Simulation summary

| Crystal | Case | Functional | Remark | Onset of the O K-edge absorption (where the cross-section reaches 0.25 Mb) [eV] | Centroid of the O K-edge absorption (over 528 to 548 eV) [eV] | Peak energy of the O K-edge absorption (1st of 3 peaks) [eV] | Peak energy of the O K-edge absorption (2nd of 3 peaks) [eV] | Peak energy of the O K-edge absorption (3rd of 3 peaks) [eV] |
|---|---|---|---|---|---|---|---|---|
| a-InGaZnO4 cooled at a rate of 3 × 10¹² K/s | O atom (neighbours Ga at 1.78 Å (which has 4 O), Zn at 2.02 Å (4 O), In at 2.18 Å (5 O); 2.22 Å from the defect) at an O vacancy (charge +2; the missing O was bonded to 2 In and 1 Ga; nearest metals In at 2.5 Å, In at 2.6 Å, Ga at 2.6 Å, Ga at 3.2 Å and Zn at 3.2 Å), 1 eV broadening, energies calibrated against the measured ZnO peak | r2SCAN with half a core hole | such values missed their lab check; a learned potential made the glass | 531.43 | 538.76 | 534.3 | 538.2 | 543.4 |